Crystal  Theory  Valence offset (film less substrate) [eV]  Conduction offset (film less substrate) [eV]
F-43m GaSb(110) deposited on Fm-3m ZrO2(110)  r2SCAN+rVV10 with HSE06 band edges  3.51  -0.871
P-4m2 InGaAs2(100) [zincblende (110)] deposited on P4/nmm Bi2OS2(001)  r2SCAN+rVV10 with HSE06 band edges  0.924  0.544
Amm2 BaTiO3(010) deposited on Pm-3m RbAu(110), fit 3  r2SCAN+rVV10 with HSE06 band edges  -2.91  0.424
I4/mmm Ba2PbO4(001) deposited on F-43m CdSe(100)  r2SCAN+rVV10 with HSE06 band edges  -0.761  0.258